Simulation summary

At the LDA level, a neutral S vacancy (VS) (next to 1 Hg and 3 Zn) in Hg₂Zn₃S₂Te₃ [Cm] (pure-element reservoirs, 30-atom supercell) (remark: doubtful: it includes the strain energy of another functional's geometry) shows a defect formation energy of 2.09 eV.
According to PBE+D3(BJ), As substituting for Se in Ga2TeSe [R3m] (under -0.5% of biaxial strain in the (0001) plane (on the ordered crystal's own axes), 14.3% As) has a unit-cell edge length a of 3.919 angstrom, a lattice constant c of 23.91 angstrom, a ⟨d⟩ from the doped site to its 3 NNs of 2.466 angstrom and a per-atom volume change ΔV/V0 of -1.964 %.